Calculated properties

Formula, Symmetry, Case, Method, Calculated smallest direct gap [eV]
rhombohedral Pb2ZrSnO6, "R3m, no. 160", -, HSE06@PBE, 4.519
tetragonal ordered Cd0.5Hg0.5Br2, "P-4m2, no. 115", +1.5% (001) biaxial strain, HSE06@PBE, 2.744